Calculated properties

1. Mg3MnS4 in P-43m, No. 215: r2SCAN+rVV10 calculated band gap Eg 3.1 eV